| Compound | Space group | Method | Result |
|---|---|---|---|
| hexagonal Ga$_4$Mg$_6$Sr | #187 | r2SCAN meta-GGA | interband ε2 (3 eV) 12; interband ε2 (5 eV) 2.5 |
| hexagonal ordered Sr$_{0.5}$Ca$_{0.5}$GaSn | #194 | r2SCAN meta-GGA | interband ε2 (3 eV) 21; interband ε2 (5 eV) 7.0 |
| SrMg2PtSn | I4mm | r2SCAN meta-GGA | interband ε2 (0.5 eV) 38; interband ε2 (0.75 eV) 17; interband ε2 (1 eV) 18; interband ε2 (1.25 eV) 22; interband ε2 (1.5 eV) 19; interband ε2 (2 eV) 13 |
| cubic Ru$_4$SrAs$_{12}$ | #204 | r2SCAN meta-GGA | interband ε2 (0.5 eV) 39; interband ε2 (0.75 eV) 23; interband ε2 (1 eV) 10; interband ε2 (1.25 eV) 9.5; interband ε2 (1.5 eV) 7.0; interband ε2 (2 eV) 6.0 |
| monoclinic TaHfSc$_2$C$_4$ | #10 | r2SCAN meta-GGA | interband ε2 (3 eV) 8.9; interband ε2 (5 eV) 7.7 |
| tetragonal Ga$_{12}$ZnY$_3$ | #123 | r2SCAN meta-GGA | interband ε2 (3 eV) 14; interband ε2 (5 eV) 5.1 |
| Pd3Au2Al4 | C2/m | r2SCAN meta-GGA | interband ε2 (3 eV) 11; interband ε2 (5 eV) 7.0 |
| ZrMoCr4 | F-43m | r2SCAN meta-GGA | interband ε2 (0.5 eV) 79; interband ε2 (0.75 eV) 47; interband ε2 (1 eV) 37; interband ε2 (1.25 eV) 42; interband ε2 (1.5 eV) 47; interband ε2 (2 eV) 42 |
| Mg2Pt3Au3 | Pmmm | r2SCAN meta-GGA | interband ε2 (0.5 eV) 31; interband ε2 (0.75 eV) 28; interband ε2 (1 eV) 30; interband ε2 (1.25 eV) 36; interband ε2 (1.5 eV) 30; interband ε2 (2 eV) 25 |
| monoclinic Pt$_2$CoTe$_6$ | #12 | r2SCAN+rVV10 | interband ε2 (0.5 eV) 21; interband ε2 (0.75 eV) 14; interband ε2 (1 eV) 18; interband ε2 (1.25 eV) 20; interband ε2 (1.5 eV) 16; interband ε2 (2 eV) 19 |
| monoclinic PdSr$_8$Ge$_2$ | #12 | r2SCAN meta-GGA | interband ε2 (3 eV) 8.2; interband ε2 (5 eV) 3.0 |
| orthorhombic In$_2$Zn$_3$Au$_8$ | #65 | r2SCAN meta-GGA | interband ε2 (0.5 eV) 114; interband ε2 (0.75 eV) 57; interband ε2 (1 eV) 28; interband ε2 (1.25 eV) 16; interband ε2 (1.5 eV) 12; interband ε2 (2 eV) 11 |
| monoclinic ZnHf$_2$Sb | #11 | r2SCAN meta-GGA | interband ε2 (3 eV) 14; interband ε2 (5 eV) 11 |
| CaZn2Al6 | P4/mmm | r2SCAN meta-GGA | interband ε2 (3 eV) 15; interband ε2 (5 eV) 2.1 |
| tetragonal InPd$_5$Se | #123 | r2SCAN meta-GGA | interband ε2 (3 eV) 10; interband ε2 (5 eV) 5.4 |
| cubic Yb | #229 | r2SCAN meta-GGA | interband ε2 (0.5 eV) 69; interband ε2 (0.75 eV) 45; interband ε2 (1 eV) 32; interband ε2 (1.25 eV) 26; interband ε2 (1.5 eV) 22; interband ε2 (2 eV) 17 |
| orthorhombic Au$_2$Pd$_8$Se | #44 | r2SCAN meta-GGA | interband ε2 (3 eV) 11; interband ε2 (5 eV) 4.8 |
| hexagonal Mg$_7$Y | #187 | r2SCAN meta-GGA | interband ε2 (3 eV) 7.4; interband ε2 (5 eV) 1.7 |
| hexagonal AlTaTiC | #186 | r2SCAN meta-GGA | interband ε2 (3 eV) 19; interband ε2 (5 eV) 14 |
| tetragonal Au$_{12}$Ca | #139 | r2SCAN meta-GGA | interband ε2 (3 eV) 8.7; interband ε2 (5 eV) 5.3 |
| tetragonal Ni$_9$TaGe$_2$ | #123 | r2SCAN meta-GGA | interband ε2 (3 eV) 17; interband ε2 (5 eV) 9.1 |
| rhombohedral MgInB$_2$O$_6$ | #148 | r2SCAN meta-GGA | interband ε2 (0.5 eV) 3.2; interband ε2 (0.75 eV) 3.8; interband ε2 (1 eV) 2.8; interband ε2 (1.25 eV) 1.3; interband ε2 (1.5 eV) 1.2; interband ε2 (2 eV) 1.2 |
| triclinic Zn$_5$Cu$_2$Ir$_2$ | #2 | r2SCAN meta-GGA | interband ε2 (3 eV) 12; interband ε2 (5 eV) 8.8 |
| cubic Ga$_4$Cu$_4$Sr$_3$ | #217 | r2SCAN meta-GGA | interband ε2 (0.5 eV) 46; interband ε2 (0.75 eV) 28; interband ε2 (1 eV) 26; interband ε2 (1.25 eV) 27; interband ε2 (1.5 eV) 28; interband ε2 (2 eV) 20 |